At the PET-OMat-S (machine-learned potential) level, MgBeC2N4 (C222) shows an E_mix (ref. BeCN₂ and MgCN₂, both I4̄m2) of -7.041 meV atom⁻¹.

At the HSE06 level, Mg3BeC4N8 (I222) (remark: doubtful: it includes the strain energy of another functional's geometry) shows an E_mix (ref. BeCN₂ and MgCN₂, both I4̄m2) of -2.356 meV atom⁻¹.